CdFeNpO6 (P4_2nm, no. 102); r2SCAN+U; in-plane (ab) hole effective mass 7.9 mₑ; hole mass parallel to the c-axis 3.9 mₑ
WMo11 (Immm, no. 71); DFT (r2SCAN); ΔE_f 0.00 eV atom⁻¹
SrAg2Zn2 (I4/mmm); DFT (r2SCAN); bandwidth of hyperbolic dispersion 0.00 eV; average interband ε₂ between 800 and 2500 nm 35
CeGdO2S (P3m1, no. 156); DFT (r2SCAN); in-plane (ab) hole effective mass 20 mₑ
Ca3Pd4Si4 (I-43m, no. 217); DFT (r2SCAN); Ca-site V_zz -5.39 ×10²¹ V/m²; EFG asymmetry parameter η at the Ca site 0.00; modulus of the calcium nuclear quadrupole coupling e²Qq/h 5.31 MHz; Ca NQR frequency ν_NQR (highest line) 1.14 MHz; Pd-site V_zz 0.92 ×10²¹ V/m²; EFG asymmetry parameter η at the Pd site 0.00
C15H17NO2 (P2_1, no. 4); r2SCAN+rVV10; energy above the convex hull 178 meV per atom; crystal binding energy relative to isolated atoms 4.88 eV atom⁻¹; D_calc 1.35 g cm⁻³
ZrAuGaAl (Pmmm, no. 47); DFT (r2SCAN); Zr 4d orbital occupancy per atom 3.4; mean energy of the filled zirconium 4d states measured from the Fermi level -2.31 eV; Au 5d orbital occupancy per atom 9.5; mean energy of the filled gold 5d states measured from the Fermi level -5.24 eV; Ga 4s orbital occupancy per atom 1.1; mean energy of the filled gallium 4s states measured from the Fermi level -6.67 eV
C10H22Cl4N2Pt (P21/c); hybrid DFT (HSE06); computed E_g (direct) 3.92 eV; computed energy gap including spin-orbit interaction 3.73 eV; computed minimum direct band gap with spin-orbit coupling 3.73 eV
Zr5ZnAs3 (P63/mcm); DFT (r2SCAN); N_4d(E_F) of Zr in states/(eV·Zr atom) 0.57; N_3d(E_F) of Zn in states/(eV·Zn atom) 0.014; N_4s(E_F) of As in states/(eV·As atom) 0.010; N_4p(E_F) of As in states/(eV·As atom) 0.081
Ir2ZnIn4 (R-3m); DFT (r2SCAN); volume per atom 21.7 Å³/atom
RbMgBi (P4/nmm, no. 129); r2SCAN+rVV10; in-plane (ab) hole effective mass 0.37 mₑ; hole mass parallel to the c-axis 6.7 mₑ
Ca2Cu3Ge (P6_3/mmc, no. 194); DFT (r2SCAN); ε_2^inter(0.5 eV) 33; ε_2^inter(0.75 eV) 30; ε_2^inter(1 eV) 53; ε_2^inter(1.25 eV) 25; ε_2^inter(1.5 eV) 26; ε_2^inter(2 eV) 14
BaMgCu2 (P6_3/mmc, no. 194); DFT (r2SCAN); bandwidth of hyperbolic dispersion 0.00 eV; average interband ε₂ between 800 and 2500 nm 27
barium stannate (P2_1/c, no. 14); DFT (r2SCAN); elastic stiffness C11 143 GPa; elastic stiffness C12 81.7 GPa; elastic stiffness C13 89.9 GPa; elastic stiffness C22 194 GPa; elastic stiffness C23 54.0 GPa; elastic stiffness C33 169 GPa
Sc3NbRu4 (I4/mmm, no. 139); DFT (r2SCAN); first-neighbor distance r(Nb–Ru) 2.72 Å; first-neighbor distance r(Sc–Ru) 2.72 Å
KCa2PuO6 (R3, no. 146); r2SCAN+U; average Bader volume of K 18.5 Å^3; average Bader volume of Ca 12.6 Å^3; average Bader volume of Pu 13.3 Å^3; average Bader volume of O 16.7 Å^3
Rb4Au3Cd (Pmm2, no. 25); DFT (r2SCAN); total DOS at the Fermi energy calculated with SOC 0.31 per eV per atom
Cu5ZnGa2 (P4/mmm); DFT (r2SCAN); elastic stiffness C11 241 GPa; elastic stiffness C12 44.7 GPa; elastic stiffness C13 134 GPa; elastic stiffness C33 152 GPa; elastic stiffness C44 96.9 GPa; elastic stiffness C66 5.1 GPa
Y3Cu (Cmcm); DFT (r2SCAN); Cu-site V_zz 4.12 ×10²¹ V/m²; EFG asymmetry parameter η at the Cu site 0.09; modulus of the copper nuclear quadrupole coupling e²Qq/h 21.9 MHz; Cu NQR frequency ν_NQR (highest line) 11.0 MHz
CsHS2O7 (P-1, no. 2); DFT (r2SCAN); VB1–VB2 splitting 0.01 eV
Fr2LiCrF6 (P-3m1, no. 164); r2SCAN+U; conduction-band effective mass parallel to the ab plane 20 mₑ; effective electron mass in the c direction 42 mₑ
Ca2IrO4 (P-62m, no. 189); DFT (r2SCAN); plasma energy ħω_p 0.67 eV; RMS Fermi velocity 1.19 ×10⁵ m/s; ρ_0λ product 143 ×10⁻¹⁶ Ω m²; minimum unscreened plasma frequency 0.28 eV; largest intraband plasma frequency 1.10 eV; resistivity × MFP along the best axis 56.0 ×10⁻¹⁶ Ω m²
Sc4SiCSb (Cmcm, no. 63); DFT (r2SCAN); reflection dip wavelength λ_dip 470 nm; reflectance at the dip minimum 39 %
KCuRhBr6 (C2, no. 5); r2SCAN+U+rVV10; K 3p orbital occupancy per atom 6.0; DOS-weighted average of E − E_VBM over occupied K 3p states -12.71 eV; Cu 3d orbital occupancy per atom 9.5; DOS-weighted average of E − E_VBM over occupied Cu 3d states -3.59 eV; Rh 4d orbital occupancy per atom 7.8; DOS-weighted average of E − E_VBM over occupied Rh 4d states -2.05 eV
NbIrCuIn (F-43m); DFT (r2SCAN); volume per atom 16.0 Å³/atom
Ra2Fe(HP2O7)(P2O7) (P1, no. 1); hybrid DFT (HSE06); computed E_g (direct) 4.07 eV; computed energy gap including spin-orbit interaction 4.05 eV
mercury(II) tellurite (P-1, no. 2); DFT (r2SCAN); ΔE_f -0.82 eV atom⁻¹ [experiment: HgTeO3 (phase not stated): formation enthalpy = -441.62 kJ/mol]
LuVF6 (C2/m); r2SCAN+U; magnetization M 0.25 μB/atom
C11H9NO2Se (P-1, no. 2); r2SCAN+SOC; VB spin splitting 0.00 meV; valence-band linear Rashba/Dresselhaus spin-splitting coefficient 0.00 eV Å; SOC-induced conduction-band spin splitting 0.00 meV; CB spin-splitting coefficient α 0.00 eV Å
LaTa4N6 (Cmcm, no. 63); hybrid DFT (HSE06); computed energy gap including spin-orbit interaction 0.00 eV
CaAg7Ga5 (Imm2); DFT (r2SCAN); CIELAB lightness 89; redness (a*) -1; colour coordinate b* 3; CIELAB chroma 4
ZrHSeCl (R3m, no. 160); r2SCAN+rVV10; Zr 4d orbital occupancy per atom 2.8; DOS-weighted average of E − E_VBM over occupied Zr 4d states -3.46 eV; H 1s orbital occupancy per atom 1.1; DOS-weighted average of E − E_VBM over occupied H 1s states -4.90 eV; Se 4p orbital occupancy per atom 4.4; DOS-weighted average of E − E_VBM over occupied Se 4p states -1.84 eV